Simulation summary

According to HSE06 on r2SCAN geometries, an H atom (neighbours In at 1.69 Å (which has 4 O); nearest O at 2.42 and 2.87 Å) at an O vacancy holding two H (charge 0; as two H on metals; the missing O was bonded to 1 In, 1 Ga and 1 Zn; nearest metals Zn at 2.6 Å, In at 2.6 Å, Ga at 2.7 Å, Zn at 2.9 Å and Zn at 3.2 Å) in a-InGaZnO$_4$ at a low density of 5.53 g/cm³ (remark: such values missed their lab check, which had only other elements; a learned potential made the glass) has an electric quadrupole coupling constant C_Q of the ²H nucleus of 0.069 MHz and an asymmetry parameter of the nuclear quadrupole interaction of 0.08.
According to ωB97M-V/SMD//B3LYP-D4 with no outer waters and a literature proton hydration energy, the aqueous half-reaction [Pd(OH)4(H2O)2] + 2 e⁻ ⇌ [Pd(OH)4]²⁻ + 2 H2O (remark: this method missed its lab check; the method's mean absolute error on like measurements is 0.49 V) has an E°_red (vs. SHE) of 1.02 V.
According to r2SCAN+rVV10, initially bare GaN(10-10), after adsorbing 2.0 HF per nm² (0.99 nm² cell) has a vacuum-referenced VBM of the slab's upper half of -6.70 eV and a CBM of the slab's upper half vs. vacuum of -4.58 eV.
According to HISS, interstitial O in amorphous In-Ga-Zn oxide (In:Ga:Zn = 4:2:3) (mean over sites) (remark: a learned potential made the glass; not checked against measurements, and a related check on crystals missed) has a (0/2-) level's depth below the conduction band minimum of 1.14 eV and a (0/2-) level relative to the valence band maximum of 2.01 eV.
At the transition-state theory on optB88-vdW//r2SCAN+rVV10 level, the reaction O-[C4H12NSi]* + Ru(EtCp)2 → O-Ru(EtCp)* + [C4H12NSi]EtCp (Ru(EtCp)2 = bis(ethylcyclopentadienyl)ruthenium) at a full inhibitor layer of bis(dimethylamino)dimethylsilane (bound by SiMe2(NMe2)2 + H* → SiC4H12N* + C2H7N; 0.7 per nm²) on methylated amorphous SiO$_2$ with 2.8 Si-CH$_3$/nm² and 1.4 OH/nm² (model of SiOCH) (in-plane cell area 1.45 nm², pressure of the gas 10 Pa) (remark: not checked against measurements; a higher saddle may lie on the way; from a constrained structure, not a true saddle; one patch of a glass that a learned potential made; the slab may have a lower form; with estimated vibrations) shows a lg(r$_{net}$ / s⁻¹) per site, competing pathways excluded, T = 150 °C of -36.3, a lg(r$_{net}$ / s⁻¹) per site, competing pathways excluded, T = 250 °C of -28.9 and a lg(r$_{net}$ / s⁻¹) per site, competing pathways excluded, T = 350 °C of -24.2.
According to DFT (r2SCAN), wurtzite-structure AlN with 16.7% of its cation sites occupied by Y ((0001) film, equibiaxial strain -3%, one SQS realization, cell contents Al$_{40}$Y$_8$N$_{48}$) (remark: the same calculation in r2SCAN+rVV10 missed its lab check) has an ε$_∞$,⊥ of 4.68 and an ε∞ (E ∥ c) of 4.86.
At the hybrid DFT (HSE06) level, interstitial Ni in ordered Sc$_{0.125}$Al$_{0.875}$N (space group Cm, monoclinic) (ordered phase of the alloy) (remark: a lower state may be missing; this method missed its lab check on levels) shows a 0–0 transition energy for hole capture starting from charge state 0 of 3.09 eV, a relaxation energy E$_{rel}$ (hole capture, initial charge 0) of 0.92 eV, a ⟨ħω⟩ (h⁺ capture, initial q = 0) of 62 meV, a lower bound on the HR factor for hole capture at charge 0 of 14.7, a classical activation energy for non-radiative capture of a hole by the defect with charge 0 of 1.29 eV and a photoluminescence peak energy for radiative recombination of a valence-band hole with the defect in charge state 0 of 2.17 eV.
At the HSE06 on r2SCAN geometries level, a Ga atom (bonded to 4 O at 1.84 to 1.94 Å) in amorphous GaZnO_x (Ga/Zn = 5/1) (quenched structure 1, no defects) (remark: such values missed their lab check; a learned potential made the glass) shows a ⁷¹Ga C_Q of -13.5 MHz.
According to r2SCAN+rVV10, the tetragonal (P42/nmc) phase of Hf$_{0.5}$Zr$_{0.5}$O$_2$ doped with Yb on 6.25% of cation sites, with 1.56% of the O sites vacant for charge compensation (unstressed, disorder represented by a single Hf$_{15}$Zr$_{15}$Yb$_2$O$_{63}$ quasirandom cell) has an effective coordination of O atoms of 3.4 and an average first-shell bond length of O of 2.157 Å.
At the BEEF-vdW on rev-vdW-DF2 geometries level, an ordered monolayer of the alkyne C12H5F17 (Si-H* + R-C≡CH → Si-CH=CHR*, R = 1H,1H,2H,2H-perfluorodecyl) on H:Si(100)-(2×1) with one Si–H bond per dimer atom (remark: not checked against measurements; a small difference, which magnifies errors) shows a ΔE$_{rxn}$ per additional molecule for a coverage change from 2.26 to 3.38 nm⁻² (exothermic if negative) of -2.7 eV.
At the r2SCAN+rVV10 level, the reaction Si-N + HCl → Si-Cl + H-N of one molecule with one Si-N bond in amorphous SiOCN with 11% H (modelled as Si40O40N18C10H14) (at one 1.72 Å bond picked for a low transition state, with the attacked Si bonded to 1 O and 3 N, and the leaving N to 1 H and 2 Si at angles of 116° and 116° to the bond) (remark: the glass is a bond-switching model; the attacked bond doesn't fully break) shows a reaction-energy zero-point correction ΔZPE (free gas and pristine glass as reference) of 0.19 eV.
According to DD-RSH-CAM, a Cr-for-Zr substitution in ordered Hf$_{0.5}$Zr$_{0.5}$O$_2$ (space group P$\bar{1}$, triclinic) (ordered phase of the alloy) has a nearest-neighbour Cr–O distance, charge state -1 of 1.92 Å, a magnitude of the Cr displacement from its lattice site for defect charge -1 of 0.26 Å, a nearest-neighbour Cr–O distance, charge state -2 of 1.99 Å and a magnitude of the Cr displacement from its lattice site for defect charge -2 of 0.48 Å.
According to HSE06 at r2SCAN's lattice, a P-for-Si substitution paired with a Mg-for-Si substitution in β-silicon nitride (charge -1, C1 symmetry, local vibrational mode: the 2nd highest of 4 found about its light atoms, mostly of atoms other than the defect's P) (remark: further local modes may be missing) has a ν$_{harm}$ of 1203 1/cm.
At the DFT (r2SCAN) level, Gd,Nb-codoped polar orthorhombic HfO$_2$ (Pca2₁) with 3.12% Gd and 3.12% Nb on the cation sites (stress-free, one SQS (Hf$_{30}$GdNbO$_{64}$), homogeneous switching, polar layers become spacers and spacers become polar) (remark: the same calculation in r2SCAN+rVV10 missed its lab check; another path to the same state is lower; real films switch at far lower fields) shows an intrinsic E$_c$ from the steepest slope of the path (forward) of 16.4 MV/cm and an E$_c$ (intrinsic, max. path slope, backward) of 14.8 MV/cm.
According to BEEF-vdW on rescaled rev-vdW-DF2 geometries, B in place of one Si atom 3.4 Å below the Si/Ti-terminated TiSi(210) surface (axes b < c < a) (remark: the same calculation in rev-vdW-DF2 missed its lab check on pure metals) has a substitutional incorporation energy (B source: gaseous BH$_3$ minus 3/2 H$_2$, Si sink: crystalline Si) of -0.51 eV and a segregation energy E$_{seg}$ with respect to the same type of site at a depth of 5.0 Å (negative if this site is favoured) of -0.11 eV.
According to PBE0-D3(BJ)//ωB97X-D3(BJ), the homogeneous gas reaction SiH$_2$Cl$_2$ + OH → SiHCl$_2$ + H$_2$O (abstraction route) has a ΔH of reaction at 298 K of -114.5 kJ/mol.
At the LAK on r2SCAN geometries level, an In atom (bonded to 5 O; 3.81 Å from the defect) at interstitial H (charge +1; as a hydroxyl; nearest metals Zn at 2.4 Å, Ga at 2.4 Å, Ga at 2.5 Å, Ga at 2.5 Å and Zn at 2.6 Å) in amorphous InGaZnO_x (In/Ga/Zn molar ratio 1/3/6) (remark: such values missed their lab check, which had only other elements; a learned potential made the glass; includes a lasting rearrangement of the glass) shows an indium-115 quadrupolar coupling C_Q of 164 MHz.
At the DFT (r2SCAN) level, the Σ13 (510)[001] symmetric tilt grain boundary in bcc Ta (remark: this method missed its lab check) shows a grain-boundary energy γ$_{GB}$ of 1.391 J/m2 and a V$_{exc}$ per unit area of 0.18 Å.
According to r2SCAN+rVV10, Y,Nb-codoped polar orthorhombic Hf$_{0.5}$Zr$_{0.5}$O$_2$ (Pca2₁) with 12.5% Y and 12.5% Nb on the cation sites (cell and ions relaxed to zero stress, single Hf$_{12}$Zr$_{12}$Y$_4$Nb$_4$O$_{64}$ SQS cell, single-domain state, 1 along the long axis, 3 along P measured from the fluorite phase) (remark: not checked against measurements) has a d$_{33}$ of -2.9 pm/V, a d$_{31}$ of -4.6 pm/V, a d$_{32}$ of -2.7 pm/V, a d$_{15}$ of -3.7 pm/V, a d$_{24}$ of 9.2 pm/V and a substrate-clamped piezoelectric response d33,f along c of -5.04 pm/V.
At the HSE06-D3//r2SCAN+rVV10 level, SiMe2(NMe2)2 adsorbed on fluorinated wurtzite ZnO(10-10), with 11.9 F per nm² (0.75 intact molecules per nm²) (remark: not checked against measurements; the surface is metastable, as it has a lower form; a bond of the surface opens) shows an adsorption energy (negative if bound) of -1.61 eV.
At the rev-vdW-DF2//r2SCAN+rVV10 level, the reaction HF(g) → F(surface) + 1/2 H2(g) on Ru(0001) surface with a (2×2) quarter-monolayer oxygen overlayer at hcp sites and 23.8 subsequently adsorbed fluorine atoms per nm² (simulation cell with a 1.01 nm² cross-section parallel to the surface) (remark: r2SCAN+rVV10 missed its lab check; a rebuilt layer, which a real surface needn't reach) shows an average reaction energy from zero to this coverage of 0.37 eV.
At the r2SCAN+rVV10 level, wurtzite-structure Ga$_{0.75}$Sc$_{0.25}$N with 2.08% of its cation sites occupied by La (unstressed, disorder represented by a single Ga$_{35}$Sc$_{12}$LaN$_{48}$ quasirandom cell) (remark: not checked against measurements) shows a longitudinal sound velocity v$_{33}$^D of 7.24 km s⁻¹.
At the PBE0-D3(BJ)//ωB97X-D3(BJ) level, the product complex of the gas-phase ligand exchange CuCl + Al(N(CH3)2)3 → Cu(N(CH3)2) + Al(N(CH3)2)2Cl (spin multiplicity 1) (remark: not checked against measurements) shows a relative enthalpy ΔH at 298 K (isolated reactants taken as zero) of -187.1 kJ/mol.
According to r2SCAN + transition-state theory, H_i defect in amorphous In-Ga-Zn oxide, cation ratio In:Ga:Zn = 1:4:1 (174-atom model no. 4) (remark: a learned potential made the glass; the activation energy is too high, to judge by measurements) has an activation energy of diffusion for the defect in the +1 charge state, 100–400 °C of 1.52 eV and an Arrhenius pre-exponential of the diffusivity as log10(D$_0$ in cm²/s), q = +1, T = 100–400 °C of -1.4.
At the DFT (PBEsol) level, polar orthorhombic (Pca21) Hf0.5Zr0.5O2 with Ta on 6.25% of the cation sites and N on 3.12% of the anion sites (stress-free, one quasi-random Hf15Zr15Ta2O62N2 cell, uniform polarization reversal with the polar and spacer layers swapping roles) (remark: not checked against measurements) shows an energy of the polarization-reversed state with respect to the starting state, for a fixed dopant arrangement of 16.6 meV per formula unit and a spontaneous polarisation along c, taken as half the switched charge of 54.6 μC/cm2.
At the LAK on r2SCAN geometries level, a Zn atom (bonded to 3 O and 1 H; to 4 O without the defect; 1.98 Å from the defect) at an O vacancy holding two H (charge +2; as one H on metal and a hydroxyl; the missing O was bonded to 1 In and 3 Zn; nearest metals Zn at 1.9 Å, Zn at 2.2 Å, In at 2.3 Å, Zn at 2.8 Å and Zn at 3.1 Å) in amorphous In-Zn oxide (In:Zn = 1:5) (remark: such values missed their lab check; a learned potential made the glass) shows a QCC C_Q for Zn-67 of 37.4 MHz.
At the r2SCAN+rVV10 level, rutile TiO$_2$–SiO$_2$ with (001) superlattice ordering (alternating 3 and 3 cation planes, zero stress, space group Amm2, ideal rutile axes with a ≤ b) (remark: not checked against measurements; the cell is polar, so this may be a frozen ferroelectric's response; undoped rutile TiO2 comes out much too soft) shows a polarization estimated from nominal ionic charges of 16.8 μC/cm2.
According to RPBE//rev-vdW-DF2, a SiF overlayer on the Si-terminated (011) face of IrSi (b < a < c axis setting) (1.57 nm² of surface per periodic cell) (remark: not checked against measurements) has an adsorbate formation energy, averaged over all adsorbates at 10.2/nm², with respect to HF(g), SiH$_4$(g) and H$_2$(g) of -1.17 eV.
According to rev-vdW-DF2 on r2SCAN+rVV10 geometries, one Ne atom in a-C:H (36 at.% H, C$_{96}$H$_{54}$) (bottleneck of one supercell, 21-atom C ring, centered 1.44 Å from the nearest atom of the pristine host, shortest guest–host distance 1.91 Å for Ne···H) (remark: not checked against measurements; the glass is a bond-switching model) has an activation energy for permeation, from the gas phase to the top of the easiest path through the glass of 0.82 eV and a diffusion activation energy E$_D$ (maximum along the most favourable pathway through the glass, measured from the most stable site) of 0.94 eV.
According to one-shot HSE06 on r2SCAN+rVV10 orbitals and geometries, an unsupported (100) nanosheet comprising 6 cationic layers of orthorhombic Pca21-HfO$_2$ (polar c axis, 1 NH substituting for O per face in a 25 Å² surface cell) (remark: not checked against measurements; sensitive to the arrangement of H; the k-mesh can miss a band edge) has a two-surface average ionization energy (IE) of 6.37 eV, an EA (average of both surfaces) of 1.94 eV and a calculated electronic band gap (counting any surface states) of 4.4 eV.
According to ωB97M-V//r2SCAN+rVV10, HfCp2Me2 adsorbed on bare Cu2O(111) (coverage 0.81 per nm², intact) (remark: not checked against measurements; the surface is metastable, as it has a lower form; at best metastable, as a reacted form is lower in r2SCAN+rVV10) has an adsorption energy (negative if bound) of -1.97 eV.
According to DFT (PBEsol), GaAs (gallium arsenide) (space group F$\bar{4}$3m, cubic) (constant hydrostatic P = −2 GPa, tension ∥ [100], other σ$_{ij}$ relaxed, σ and ε referenced to the state under P alone) has a tensile Cauchy stress σ at a strain of 15% of 11.6 GPa, a tensile Cauchy stress σ at a strain of 17.5% of 13.1 GPa, a tensile Cauchy stress σ at a strain of 20% of 14.3 GPa, a tensile Cauchy stress σ at a strain of 22.5% of 15.2 GPa, a tensile Cauchy stress σ at a strain of 25% of 15.9 GPa and a tensile Cauchy stress σ at a strain of 27.5% of 16.4 GPa.